CoPdTi2 [Pm]; MACE-MPA-0 (machine-learned potential) (remark: doubtful; without LO-TO splitting); ω_max(Γ) 212 cm^-1
monoclinic C6N6O3 [P21/c]; rVV10 (remark: without LO-TO splitting); ω_max(Γ) 2252 cm^-1
tetragonal WTa5Ag2 [P-4m2]; MACE-MPA-0 (machine-learned potential) (remark: without LO-TO splitting); ω_max(Γ) 122 cm^-1
Ti8Ru3Ag [P4/mmm]; hybrid DFT (HSE06) (remark: without LO-TO splitting); ω_max(Γ) 359 cm^-1
SrNiGa6 [P4/mmm]; DFT (PBEsol) (remark: without LO-TO splitting); ω_max(Γ) 249 cm^-1
MgCuHfO4 [Imma]; MACE-MPA-0 (machine-learned potential) (remark: without LO-TO splitting); ω_max(Γ) 624 cm^-1
orthorhombic Pb2MgSbBi [Cmc21]; DFT (r2SCAN) (remark: without LO-TO splitting); ω_max(Γ) 209 cm^-1
hexagonal SnMoS2Te2 [P-6m2]; rev-vdW-DF2 (remark: without LO-TO splitting); ω_max(Γ) 328 cm^-1
hexagonal Ti4InSnC2 [P-6m2]; DFT (PBEsol) (remark: without LO-TO splitting); ω_max(Γ) 639 cm^-1
trigonal magnesium antimonate [P-31m]; DFT (PBEsol) (remark: without LO-TO splitting); ω_max(Γ) 642 cm^-1
orthorhombic ordered ZrS1.5Se0.5 [Fmm2]; rVV10 (remark: without LO-TO splitting); ω_max(Γ) 296 cm^-1
Pd2CuGa [P4/mmm]; DFT (PBEsol) (remark: without LO-TO splitting); ω_max(Γ) 232 cm^-1
trigonal Ni7Au2 [P-31m]; MACE-MPA-0 (machine-learned potential) (remark: without LO-TO splitting); ω_max(Γ) 255 cm^-1
trigonal NaGaW2O8 [P-3m1]; PET-OMAD-S (machine-learned potential) (remark: without LO-TO splitting); ω_max(Γ) 1006 cm^-1
monoclinic CCl3F3Si [C2/m]; SevenNet-l3i5+D3(BJ) (machine-learned potential) (remark: without LO-TO splitting); ω_max(Γ) 1135 cm^-1
Ti4InN2S [P-6m2]; DFT (PBEsol) (remark: without LO-TO splitting); ω_max(Γ) 592 cm^-1